Calculated properties

Ca2TiSn2O8 (C2/m) / r2SCAN / electron mass (at 4° from c): 0.45 m_e / electron mass (along b): 0.63 m_e / electron mass (at 4° from the normal to the bc plane): 2.4 m_e
KMg4Sb3 (P4/mmm) / r2SCAN+rVV10 / electron mass (in the ab plane): 0.33 m_e / electron mass (along c): 0.74 m_e
SnGe2Se6 (C2/c) / r2SCAN+rVV10 / electron mass (at 8° from the normal to the bc plane): 0.32 m_e / electron mass (along b): 0.44 m_e / electron mass (at 8° from c): 0.49 m_e
Tl2NbI4Br2 (C2/m) / r2SCAN+rVV10 / electron mass (at 21° from the normal to the ab plane): 1.2 m_e / electron mass (along b): 1.6 m_e / electron mass (at 2° from [10−1]): 1.7 m_e
MnFeSi2O6 (C2/c) / r2SCAN+U / electron mass (along b): 0.55 m_e / electron mass (along [10−1]): 0.56 m_e / electron mass (at 24° from the normal to the ab plane): 0.68 m_e
Sr2PN3 (Cmce) / r2SCAN / electron mass (along b): 0.39 m_e / electron mass (along c): 0.55 m_e / electron mass (along a): 0.98 m_e
Li4TcO4 (P-1) / r2SCAN / electron mass (at 12° from [1−11]): 16 m_e / electron mass (at 25° from [011]): 19 m_e / electron mass (at 16° from [11−1]): 39 m_e
C5H4Br2S4 (P21/c) / r2SCAN+rVV10 / electron mass (at 2° from [10−1]): 4.5 m_e / electron mass (along b): 11 m_e / electron mass (at 20° from the normal to the bc plane): 13 m_e